Calculated properties

- CsAuSiH6 (space group P1): DFT-r2SCAN EFG tensor eigenvalue Vzz for Au -100 ×10²¹ V/m², ηQ(Au) 0.03
- MgIrZnSi (space group P6₃mc): DFT-r2SCAN EFG tensor eigenvalue Vzz for Ir -4.13 ×10²¹ V/m², ηQ(Ir) 0.00
- V6ReOs (space group P4/mmm): DFT-r2SCAN EFG tensor eigenvalue Vzz for Os 0.40 ×10²¹ V/m², ηQ(Os) 0.00, Os quadrupolar coupling magnitude 8.24 MHz, highest NQR transition frequency for Os 4.12 MHz
- RbTlAu₂Se₂ (space group Amm2): r2SCAN+rVV10 EFG tensor eigenvalue Vzz for Au -47.3 ×10²¹ V/m², ηQ(Au) 0.13, Au quadrupolar coupling magnitude 626 MHz, highest NQR transition frequency for Au 314 MHz
- Ag4AuF5 (space group Immm): DFT-r2SCAN EFG tensor eigenvalue Vzz for Au 11.7 ×10²¹ V/m², ηQ(Au) 0.15, Au quadrupolar coupling magnitude 155 MHz, highest NQR transition frequency for Au 77.6 MHz
- BiAuO₃ (space group Pbcm): DFT-r2SCAN EFG tensor eigenvalue Vzz for Au 19.6 ×10²¹ V/m², ηQ(Au) 0.16
- Ni3Pd2Pt3 (space group Pmmm): DFT-r2SCAN EFG tensor eigenvalue Vzz for Pd -0.80 ×10²¹ V/m², ηQ(Pd) 0.03, Pd quadrupolar coupling magnitude 12.8 MHz, highest NQR transition frequency for Pd 3.85 MHz
- Cr₂Pt₉Ge (space group P4/mmm): DFT-r2SCAN EFG tensor eigenvalue Vzz for Cr 0.06 ×10²¹ V/m², ηQ(Cr) 0.00, Cr quadrupolar coupling magnitude 0.203 MHz, highest NQR transition frequency for Cr 0.101 MHz
- Ca₈ZnIn₂ (space group Immm): DFT-r2SCAN EFG tensor eigenvalue Vzz for Zn 6.07 ×10²¹ V/m², ηQ(Zn) 0.01, Zn quadrupolar coupling magnitude 17.9 MHz, highest NQR transition frequency for Zn 5.37 MHz, EFG tensor eigenvalue Vzz for In -6.24 ×10²¹ V/m², ηQ(In) 0.55
- KCoAu₃(CN)₆ (space group P312): DFT-r2SCAN EFG tensor eigenvalue Vzz for C -5.87 ×10²¹ V/m²
- Pd₃PtAu₂ (space group P4/mmm): DFT-r2SCAN EFG tensor eigenvalue Vzz for Pt 0.40 ×10²¹ V/m², ηQ(Pt) 0.00, EFG tensor eigenvalue Vzz for Au 0.44 ×10²¹ V/m², ηQ(Au) 0.00, Au quadrupolar coupling magnitude 5.88 MHz, highest NQR transition frequency for Au 2.94 MHz
- V11Pt (space group Immm): DFT-r2SCAN EFG tensor eigenvalue Vzz for Pt 2.59 ×10²¹ V/m², ηQ(Pt) 0.66
- Sc₅IrPt₂In₂ (space group P4/mbm): DFT-r2SCAN EFG tensor eigenvalue Vzz for Ir 8.58 ×10²¹ V/m², ηQ(Ir) 0.00, Ir quadrupolar coupling magnitude 169 MHz, highest NQR transition frequency for Ir 84.6 MHz, EFG tensor eigenvalue Vzz for Pt -17.4 ×10²¹ V/m², ηQ(Pt) 0.68
- Ca₂OsIO₆ (space group C2/m): DFT-r2SCAN EFG tensor eigenvalue Vzz for Os -32.4 ×10²¹ V/m², ηQ(Os) 0.21
- PdIrO4 (space group I41md): DFT-r2SCAN EFG tensor eigenvalue Vzz for Ir -20.3 ×10²¹ V/m², ηQ(Ir) 0.64, Ir quadrupolar coupling magnitude 400 MHz, highest NQR transition frequency for Ir 214 MHz
- TlAg₂IrCl₆ (space group R3̄): r2SCAN+rVV10 EFG tensor eigenvalue Vzz for Ir 0.021 ×10²¹ V/m², ηQ(Ir) 0.00
- AgAuGa₂S₄ (space group I4̄): DFT-r2SCAN EFG tensor eigenvalue Vzz for Au 10.1 ×10²¹ V/m², ηQ(Au) 0.00, Au quadrupolar coupling magnitude 134 MHz, highest NQR transition frequency for Au 67.0 MHz
- Rb₂HgSnBr₆ (space group R3̄): r2SCAN+rVV10 EFG tensor eigenvalue Vzz for Hg 2.25 ×10²¹ V/m², ηQ(Hg) 0.00
- Au2CuAl (space group C2/m): DFT-r2SCAN EFG tensor eigenvalue Vzz for Au -5.27 ×10²¹ V/m², ηQ(Au) 0.89, Au quadrupolar coupling magnitude 69.7 MHz, highest NQR transition frequency for Au 39.2 MHz
- AuIrSe₄ (space group P2/m): DFT-r2SCAN EFG tensor eigenvalue Vzz for Au 24.6 ×10²¹ V/m², ηQ(Au) 0.34, Au quadrupolar coupling magnitude 326 MHz, highest NQR transition frequency for Au 166 MHz, EFG tensor eigenvalue Vzz for Ir 7.11 ×10²¹ V/m², ηQ(Ir) 0.28
- NiPt₂Te₆ (space group C2/m): r2SCAN+rVV10 EFG tensor eigenvalue Vzz for Pt 7.44 ×10²¹ V/m², ηQ(Pt) 0.22
- LaPdPt (space group Cmcm): DFT-r2SCAN EFG tensor eigenvalue Vzz for Pt 25.7 ×10²¹ V/m², ηQ(Pt) 0.85
- Ba₃Rh (space group Cmcm): r2SCAN+rVV10 EFG tensor eigenvalue Vzz for Rh -4.67 ×10²¹ V/m², ηQ(Rh) 0.35
- Sr₅IrAu (space group C2/c): DFT-r2SCAN EFG tensor eigenvalue Vzz for Ir 3.77 ×10²¹ V/m², ηQ(Ir) 0.96, Ir quadrupolar coupling magnitude 74.4 MHz, highest NQR transition frequency for Ir 42.6 MHz, EFG tensor eigenvalue Vzz for Au 7.25 ×10²¹ V/m², ηQ(Au) 0.61